Relaxed structures from a DFT study of Bi on Mo's site at the ⟨100⟩ edge dislocation in Mo (Im-3m)

They can include metastable forms and reference structures, such as a clean host or a free molecule. Learned potentials proposed many of the starting structures, and made any amorphous part.

The defect in the dipole's cell (BiMo587), relaxed in PBEsol with the first 376 atoms held:
588
Lattice="33.1361 0 0 0.0801 30.9729 2.2131 0 0 8.8525" pbc="T T T"
Mo 2.434 0.115 2.214
Mo 5.752 0.269 2.214
Mo 12.323 0.321 2.215
Mo 9.05 0.395 2.215
Mo 30.522 2.029 2.214
Mo 17.471 2.063 2.214
Mo 0.67 2.172 2.214
Mo 3.99 2.324 2.214
Mo 14.122 2.3 2.215
Mo 7.349 2.524 2.214
Mo 10.694 2.629 2.215
Mo 19.206 4.133 2.215
Mo 28.83 4.128 2.214
Mo 15.973 4.303 2.215
Mo 32.056 4.253 2.214
Mo 2.166 4.386 2.214
Mo 5.458 4.538 2.214
Mo 12.685 4.525 2.216
Mo 8.857 4.796 2.215
Mo 24.039 6.228 2.215
Mo 20.884 6.273 2.215
Mo 27.196 6.273 2.215
Mo 17.724 6.394 2.215
Mo 30.359 6.372 2.214
Mo 0.39 6.494 2.215
Mo 3.573 6.622 2.215
Mo 11.289 6.626 2.218
Mo 14.548 6.554 2.215
Mo 6.757 6.777 2.215
Mo 19.416 8.543 2.215
Mo 22.511 8.459 2.215
Mo 25.614 8.457 2.215
Mo 28.721 8.528 2.214
Mo 31.82 8.642 2.214
Mo 16.344 8.687 2.215
Mo 1.76 8.773 2.214
Mo 13.34 8.846 2.216
Mo 4.787 8.926 2.214
Mo 7.712 9.121 2.216
Mo 10.466 9.086 2.216
Mo 21.018 10.728 2.215
Mo 24.078 10.677 2.214
Mo 27.144 10.715 2.214
Mo 30.202 10.817 2.214
Mo 17.98 10.856 2.215
Mo 0.104 10.951 2.214
Mo 14.979 11.032 2.215
Mo 3.113 11.105 2.214
Mo 12.019 11.245 2.215
Mo 6.087 11.284 2.215
Mo 9.059 11.44 2.216
Mo 22.566 12.93 2.214
Mo 25.606 12.921 2.214
Mo 19.54 13.039 2.215
Mo 28.644 13.005 2.214
Mo 31.664 13.139 2.214
Mo 16.539 13.212 2.215
Mo 1.531 13.295 2.214
Mo 13.554 13.409 2.215
Mo 4.524 13.46 2.214
Mo 7.526 13.598 2.215
Mo 10.556 13.59 2.215
Mo 33.128 15.487 2.214
Mo 2.993 15.645 2.214
Mo 15.066 15.583 2.214
Mo 6.005 15.781 2.215
Mo 9.036 15.83 2.215
Mo 12.066 15.757 2.214
Mo 1.456 17.835 2.215
Mo 13.58 17.935 2.214
Mo 4.477 17.969 2.215
Mo 10.555 18.044 2.214
Mo 7.514 18.054 2.215
Mo 2.918 20.157 2.215
Mo 12.102 20.246 2.214
Mo 5.977 20.26 2.215
Mo 9.043 20.297 2.214
Mo 4.4 22.446 2.214
Mo 7.506 22.517 2.214
Mo 10.61 22.515 2.213
Mo 2.761 24.602 2.214
Mo 5.925 24.702 2.214
Mo 9.081 24.747 2.214
Mo 12.236 24.702 2.214
Mo 4.29 26.847 2.214
Mo 7.504 26.938 2.214
Mo 10.705 26.945 2.214
Mo 2.599 28.945 2.214
Mo 5.874 29.08 2.214
Mo 12.366 29.101 2.214
Mo 9.124 29.161 2.214
Mo 0.778 0.038 4.427
Mo 4.091 0.192 4.427
Mo 13.983 0.196 4.428
Mo 7.407 0.346 4.428
Mo 10.68 0.395 4.428
Mo 32.161 2.1 4.427
Mo 2.322 2.247 4.427
Mo 15.801 2.174 4.428
Mo 5.661 2.414 4.427
Mo 12.339 2.514 4.428
Mo 9 2.595 4.428
Mo 20.811 4.069 4.428
Mo 27.222 4.077 4.428
Mo 17.583 4.215 4.428
Mo 30.44 4.188 4.428
Mo 0.538 4.319 4.428
Mo 14.342 4.405 4.428
Mo 3.791 4.456 4.427
Mo 7.144 4.661 4.428
Mo 10.455 4.899 4.429
Mo 22.459 6.238 4.428
Mo 25.615 6.241 4.428
Mo 19.301 6.326 4.428
Mo 28.774 6.317 4.427
Mo 31.938 6.432 4.428
Mo 16.128 6.475 4.428
Mo 1.97 6.557 4.427
Mo 12.932 6.615 4.43
Mo 5.148 6.69 4.428
Mo 8.415 6.878 4.427
Mo 24.06 8.447 4.428
Mo 20.96 8.493 4.428
Mo 27.167 8.486 4.428
Mo 17.872 8.609 4.428
Mo 30.271 8.582 4.427
Mo 0.225 8.705 4.427
Mo 3.281 8.844 4.428
Mo 14.824 8.769 4.429
Mo 11.86 8.926 4.429
Mo 6.259 9.002 4.428
Mo 9.098 9.301 4.43
Mo 22.546 10.692 4.428
Mo 25.611 10.685 4.427
Mo 19.496 10.786 4.428
Mo 28.675 10.76 4.427
Mo 16.474 10.94 4.428
Mo 31.725 10.88 4.427
Mo 1.613 11.026 4.427
Mo 13.495 11.123 4.428
Mo 4.602 11.191 4.428
Mo 7.555 11.398 4.428
Mo 10.557 11.389 4.429
Mo 24.086 12.912 4.427
Mo 21.05 12.973 4.428
Mo 27.127 12.953 4.427
Mo 18.036 13.118 4.428
Mo 30.156 13.068 4.427
Mo 0.031 13.216 4.427
Mo 15.046 13.31 4.428
Mo 3.028 13.378 4.427
Mo 6.022 13.54 4.428
Mo 12.062 13.508 4.428
Mo 9.043 13.622 4.428
Mo 31.628 15.407 4.428
Mo 16.56 15.487 4.427
Mo 1.492 15.567 4.427
Mo 4.498 15.715 4.428
Mo 13.567 15.676 4.427
Mo 7.518 15.821 4.428
Mo 10.553 15.811 4.428
Mo 33.089 17.759 4.428
Mo 2.965 17.906 4.428
Mo 15.084 17.856 4.427
Mo 5.994 18.022 4.428
Mo 12.071 18.002 4.427
Mo 9.035 18.062 4.428
Mo 1.396 20.094 4.428
Mo 4.446 20.214 4.428
Mo 13.624 20.189 4.427
Mo 7.51 20.289 4.427
Mo 10.575 20.283 4.427
Mo 2.85 22.392 4.428
Mo 5.954 22.488 4.427
Mo 9.06 22.527 4.427
Mo 12.161 22.481 4.427
Mo 4.346 24.657 4.427
Mo 7.506 24.734 4.427
Mo 10.661 24.736 4.427
Mo 2.68 26.786 4.427
Mo 5.898 26.898 4.427
Mo 12.31 26.905 4.427
Mo 9.107 26.956 4.427
Mo 0.96 28.874 4.427
Mo 4.24 29.016 4.427
Mo 14.005 29.014 4.428
Mo 7.503 29.132 4.427
Mo 10.745 29.151 4.428
Mo 2.434 0.115 6.641
Mo 5.753 0.269 6.64
Mo 12.323 0.321 6.641
Mo 9.05 0.395 6.641
Mo 30.522 2.029 6.641
Mo 17.471 2.063 6.641
Mo 0.67 2.172 6.641
Mo 3.99 2.324 6.64
Mo 14.122 2.3 6.641
Mo 7.349 2.524 6.641
Mo 10.694 2.629 6.641
Mo 19.206 4.133 6.641
Mo 28.83 4.128 6.641
Mo 15.973 4.303 6.641
Mo 32.056 4.253 6.641
Mo 2.166 4.386 6.641
Mo 5.458 4.538 6.64
Mo 12.685 4.525 6.642
Mo 8.857 4.797 6.641
Mo 24.039 6.228 6.641
Mo 20.884 6.273 6.641
Mo 27.196 6.273 6.641
Mo 17.724 6.394 6.641
Mo 30.359 6.372 6.64
Mo 0.39 6.494 6.641
Mo 3.573 6.622 6.641
Mo 11.289 6.626 6.643
Mo 14.548 6.554 6.642
Mo 6.757 6.777 6.641
Mo 19.416 8.543 6.641
Mo 22.511 8.459 6.641
Mo 25.614 8.457 6.641
Mo 28.721 8.528 6.641
Mo 31.82 8.642 6.64
Mo 16.344 8.687 6.642
Mo 1.76 8.773 6.64
Mo 13.34 8.846 6.643
Mo 4.787 8.926 6.641
Mo 7.712 9.121 6.642
Mo 10.466 9.086 6.643
Mo 21.018 10.728 6.641
Mo 24.078 10.677 6.641
Mo 27.144 10.715 6.64
Mo 30.202 10.817 6.64
Mo 17.98 10.856 6.641
Mo 0.104 10.951 6.64
Mo 14.979 11.032 6.641
Mo 3.113 11.105 6.64
Mo 12.019 11.245 6.641
Mo 6.087 11.284 6.641
Mo 9.059 11.44 6.642
Mo 22.566 12.93 6.641
Mo 25.606 12.921 6.64
Mo 19.54 13.039 6.641
Mo 28.644 13.005 6.64
Mo 31.664 13.139 6.64
Mo 16.539 13.212 6.641
Mo 1.531 13.295 6.64
Mo 13.554 13.409 6.641
Mo 4.524 13.46 6.64
Mo 7.526 13.598 6.641
Mo 10.556 13.59 6.641
Mo 33.128 15.487 6.64
Mo 2.993 15.645 6.641
Mo 15.066 15.583 6.64
Mo 6.005 15.781 6.641
Mo 9.036 15.83 6.641
Mo 12.066 15.757 6.641
Mo 1.456 17.835 6.641
Mo 13.58 17.935 6.64
Mo 4.477 17.969 6.641
Mo 10.555 18.044 6.64
Mo 7.514 18.054 6.641
Mo 2.918 20.157 6.641
Mo 12.102 20.246 6.64
Mo 5.977 20.26 6.641
Mo 9.043 20.297 6.64
Mo 4.4 22.446 6.641
Mo 7.506 22.517 6.64
Mo 10.61 22.515 6.64
Mo 2.761 24.602 6.641
Mo 5.925 24.702 6.64
Mo 9.081 24.747 6.64
Mo 12.236 24.702 6.64
Mo 4.29 26.847 6.64
Mo 7.504 26.938 6.64
Mo 10.705 26.945 6.64
Mo 2.599 28.945 6.64
Mo 5.874 29.08 6.64
Mo 12.366 29.101 6.641
Mo 9.124 29.161 6.64
Mo 0.778 0.038 8.854
Mo 4.091 0.192 8.854
Mo 13.983 0.196 8.854
Mo 7.407 0.346 8.854
Mo 10.68 0.395 8.855
Mo 32.161 2.1 8.854
Mo 2.322 2.247 8.854
Mo 15.801 2.174 8.855
Mo 5.661 2.414 8.854
Mo 12.339 2.514 8.855
Mo 9 2.595 8.855
Mo 20.811 4.069 8.854
Mo 27.222 4.077 8.854
Mo 17.583 4.215 8.854
Mo 30.44 4.188 8.854
Mo 0.538 4.319 8.854
Mo 14.341 4.405 8.855
Mo 3.791 4.456 8.854
Mo 7.144 4.661 8.855
Mo 10.456 4.897 8.856
Mo 22.459 6.238 8.855
Mo 25.615 6.241 8.855
Mo 19.301 6.326 8.855
Mo 28.774 6.317 8.854
Mo 31.938 6.432 8.855
Mo 16.128 6.475 8.855
Mo 1.97 6.557 8.854
Mo 12.932 6.615 8.857
Mo 5.148 6.69 8.855
Mo 8.415 6.878 8.854
Mo 24.06 8.447 8.855
Mo 20.96 8.493 8.855
Mo 27.167 8.486 8.854
Mo 17.872 8.609 8.855
Mo 30.271 8.582 8.854
Mo 0.225 8.705 8.854
Mo 3.281 8.844 8.854
Mo 14.824 8.769 8.856
Mo 11.86 8.926 8.856
Mo 6.259 9.002 8.855
Mo 9.098 9.301 8.856
Mo 22.546 10.692 8.854
Mo 25.611 10.685 8.854
Mo 19.496 10.786 8.855
Mo 28.675 10.76 8.854
Mo 16.474 10.94 8.855
Mo 31.725 10.88 8.854
Mo 1.613 11.026 8.854
Mo 13.495 11.123 8.855
Mo 4.602 11.192 8.854
Mo 7.555 11.398 8.854
Mo 10.557 11.389 8.855
Mo 24.086 12.912 8.854
Mo 21.05 12.973 8.854
Mo 27.127 12.953 8.854
Mo 18.036 13.118 8.855
Mo 30.156 13.068 8.854
Mo 0.031 13.216 8.854
Mo 15.046 13.31 8.855
Mo 3.028 13.378 8.854
Mo 6.022 13.54 8.855
Mo 12.062 13.508 8.855
Mo 9.043 13.622 8.855
Mo 31.628 15.407 8.854
Mo 16.56 15.487 8.854
Mo 1.492 15.567 8.854
Mo 4.498 15.715 8.855
Mo 13.567 15.676 8.854
Mo 7.518 15.821 8.855
Mo 10.553 15.811 8.854
Mo 33.089 17.759 8.855
Mo 2.965 17.906 8.854
Mo 15.084 17.856 8.854
Mo 5.994 18.022 8.855
Mo 12.071 18.002 8.854
Mo 9.035 18.062 8.854
Mo 1.396 20.094 8.855
Mo 4.446 20.214 8.854
Mo 13.624 20.189 8.854
Mo 7.51 20.289 8.854
Mo 10.575 20.283 8.854
Mo 2.85 22.392 8.854
Mo 5.954 22.488 8.854
Mo 9.06 22.527 8.854
Mo 12.161 22.481 8.854
Mo 4.346 24.657 8.854
Mo 7.506 24.734 8.854
Mo 10.661 24.736 8.853
Mo 2.68 26.786 8.854
Mo 5.898 26.898 8.854
Mo 12.31 26.905 8.854
Mo 9.107 26.956 8.854
Mo 0.96 28.874 8.854
Mo 4.24 29.016 8.854
Mo 14.005 29.014 8.854
Mo 7.503 29.132 8.854
Mo 10.745 29.151 8.854
Mo 15.671 0.065 2.215
Mo 24.002 1.824 2.214
Mo 20.755 1.894 2.214
Mo 27.249 1.893 2.215
Mo 22.419 4.036 2.215
Mo 25.62 4.039 2.215
Mo 24.085 15.141 2.214
Mo 21.056 15.214 2.216
Mo 27.117 15.19 2.214
Mo 30.129 15.327 2.214
Mo 18.054 15.388 2.214
Mo 22.565 17.379 2.213
Mo 25.598 17.368 2.216
Mo 28.601 17.509 2.214
Mo 19.566 17.558 2.214
Mo 31.592 17.677 2.215
Mo 16.58 17.76 2.214
Mo 24.071 19.525 2.219
Mo 21.104 19.715 2.211
Mo 27.044 19.681 2.217
Mo 18.14 19.932 2.215
Mo 30.015 19.861 2.216
Mo 33.02 20.022 2.215
Mo 15.138 20.117 2.213
Mo 25.451 21.831 2.236
Mo 22.657 21.855 2.211
Mo 28.359 22.044 2.216
Mo 19.775 22.107 2.214
Mo 31.371 22.199 2.215
Mo 1.305 22.332 2.215
Mo 16.771 22.283 2.213
Mo 13.703 22.431 2.214
Mo 26.406 24.191 2.233
Mo 29.577 24.345 2.209
Mo 18.555 24.412 2.212
Mo 32.74 24.481 2.217
Mo 15.392 24.58 2.214
Mo 20.438 26.445 2.234
Mo 27.679 26.42 2.221
Mo 30.957 26.588 2.216
Mo 1.065 26.722 2.214
Mo 17.157 26.67 2.217
Mo 13.917 26.842 2.214
Mo 22.413 28.406 2.231
Mo 25.748 28.436 2.21
Mo 29.126 28.646 2.216
Mo 19.001 28.687 2.217
Mo 32.448 28.802 2.214
Mo 15.653 28.91 2.215
Mo 24.074 30.596 2.211
Mo 20.788 30.691 2.222
Mo 27.36 30.695 2.213
Mo 17.436 30.916 2.215
Mo 30.682 30.858 2.214
Mo 21.754 24.273 2.283
Mo 24.145 26.232 2.254
Mo 22.38 1.839 4.428
Mo 25.622 1.844 4.428
Mo 19.113 1.972 4.424
Mo 28.88 1.957 4.426
Mo 24.017 4.022 4.428
Mo 25.604 15.15 4.427
Mo 22.568 15.161 4.427
Mo 19.553 15.295 4.428
Mo 28.624 15.255 4.427
Mo 24.081 17.347 4.427
Mo 27.102 17.43 4.427
Mo 21.061 17.461 4.427
Mo 30.096 17.59 4.428
Mo 18.074 17.657 4.427
Mo 22.574 19.581 4.426
Mo 25.568 19.576 4.427
Mo 19.623 19.832 4.427
Mo 28.529 19.772 4.427
Mo 31.514 19.946 4.428
Mo 16.643 20.029 4.427
Mo 24.024 21.698 4.425
Mo 21.25 21.995 4.426
Mo 26.871 21.95 4.426
Mo 29.846 22.127 4.427
Mo 18.286 22.193 4.426
Mo 32.899 22.268 4.428
Mo 15.243 22.363 4.427
Mo 24.698 24.12 4.429
Mo 20.166 24.323 4.426
Mo 27.948 24.273 4.427
Mo 31.142 24.416 4.428
Mo 1.18 24.543 4.427
Mo 16.987 24.495 4.427
Mo 13.818 24.649 4.427
Mo 22.542 26.171 4.427
Mo 25.942 26.323 4.427
Mo 29.318 26.511 4.428
Mo 18.793 26.568 4.427
Mo 32.584 26.657 4.428
Mo 15.534 26.76 4.427
Mo 24.094 28.412 4.427
Mo 20.758 28.506 4.427
Mo 27.443 28.551 4.428
Mo 30.794 28.726 4.428
Mo 17.317 28.803 4.427
Mo 22.435 30.618 4.427
Mo 25.716 30.628 4.428
Mo 19.127 30.795 4.427
Mo 29.024 30.777 4.428
Mo 32.341 30.935 4.427
Mo 15.67 0.063 6.641
Mo 24.003 1.824 6.641
Mo 20.755 1.89 6.641
Mo 27.247 1.892 6.641
Mo 22.418 4.037 6.641
Mo 25.62 4.038 6.641
Mo 24.085 15.141 6.64
Mo 21.056 15.214 6.639
Mo 27.117 15.19 6.639
Mo 30.129 15.327 6.64
Mo 18.054 15.387 6.641
Mo 22.566 17.379 6.64
Mo 25.598 17.368 6.638
Mo 28.601 17.509 6.642
Mo 19.566 17.557 6.639
Mo 31.592 17.677 6.641
Mo 16.58 17.76 6.64
Mo 24.071 19.525 6.633
Mo 21.104 19.714 6.643
Mo 27.044 19.68 6.636
Mo 18.139 19.932 6.639
Mo 30.015 19.861 6.64
Mo 33.02 20.022 6.641
Mo 15.138 20.117 6.641
Mo 25.451 21.83 6.616
Mo 22.657 21.854 6.64
Mo 28.359 22.044 6.638
Mo 19.775 22.107 6.638
Mo 31.371 22.199 6.64
Mo 1.305 22.333 6.64
Mo 16.771 22.283 6.641
Mo 13.703 22.431 6.64
Mo 26.406 24.191 6.623
Mo 21.756 24.274 6.566
Mo 29.576 24.345 6.645
Mo 18.555 24.412 6.641
Mo 32.739 24.481 6.638
Mo 15.392 24.58 6.639
Mo 24.144 26.231 6.603
Mo 20.436 26.445 6.619
Mo 27.679 26.42 6.635
Mo 30.957 26.588 6.639
Mo 1.065 26.722 6.64
Mo 17.157 26.67 6.638
Mo 13.917 26.842 6.641
Mo 22.414 28.406 6.622
Mo 25.748 28.436 6.646
Mo 29.126 28.646 6.64
Mo 19 28.687 6.637
Mo 32.448 28.802 6.641
Mo 15.653 28.91 6.64
Mo 24.073 30.596 6.644
Mo 20.789 30.691 6.632
Mo 27.36 30.695 6.642
Mo 17.436 30.916 6.64
Mo 30.682 30.859 6.641
Mo 22.38 1.839 8.852
Mo 25.622 1.843 8.853
Mo 19.113 1.972 8.856
Mo 28.881 1.957 8.856
Mo 24.017 4.023 8.854
Mo 25.605 15.149 8.853
Mo 22.567 15.16 8.853
Mo 19.554 15.296 8.854
Mo 28.624 15.256 8.853
Mo 24.08 17.346 8.853
Mo 27.105 17.427 8.853
Mo 21.058 17.457 8.853
Mo 30.097 17.593 8.854
Mo 18.072 17.66 8.853
Mo 25.578 19.549 8.853
Mo 22.576 19.573 8.852
Mo 19.629 19.843 8.853
Mo 28.524 19.787 8.854
Mo 31.513 19.946 8.854
Mo 16.645 20.031 8.853
Mo 24.084 21.614 8.852
Mo 21.269 22.005 8.852
Mo 26.884 21.955 8.853
Mo 29.86 22.115 8.854
Mo 18.29 22.19 8.852
Mo 32.904 22.269 8.854
Mo 15.243 22.364 8.853
Mo 20.157 24.311 8.852
Bi 24.027 24.3 8.856
Mo 28.005 24.26 8.854
Mo 31.153 24.414 8.854
Mo 1.181 24.543 8.853
Mo 16.995 24.498 8.853
Mo 13.82 24.648 8.853
Mo 26.097 26.308 8.853
Mo 22.059 26.351 8.851
Mo 29.336 26.514 8.854
Mo 18.8 26.569 8.853
Mo 32.584 26.656 8.854
Mo 15.54 26.759 8.853
Mo 24.065 28.381 8.854
Mo 20.678 28.567 8.853
Mo 27.458 28.55 8.854
Mo 30.792 28.728 8.854
Mo 17.322 28.801 8.853
Mo 22.435 30.609 8.854
Mo 25.712 30.619 8.854
Mo 19.114 30.808 8.853
Mo 29.025 30.782 8.854
Mo 32.342 30.935 8.854
